DFT results

Crystal, Symmetry, System, Functional, Theoretical bandgap [eV], expt.
Al(SeH)Se, Pma2, -, r2SCAN+D4, 3.41, -
cuprite (cuprous oxide), -, -, HSE06, 1.96, band gap 2.1 eV (cuprite)
Sc3In3SnSe7, R3, -, HSE06, 1.41, -
NaUO2(BO3), Cm, -, r2SCAN+rVV10, 2.35, -
NbS2Cl2, P-1, -, HSE06, 2.52, "NbS2Cl2 (C2/m): band gap 1.89 eV (single crystal, 298 K, indirect, optical absorption)"
K3WO3(PO4), P3m1, -, r2SCAN, 3.92, -
KCoTiO4, C2, -, r2SCAN+rVV10, 1.79, -
Na2(BF4)F, P21/c, spin polarization neglected, r2SCAN+rVV10, 6.99, -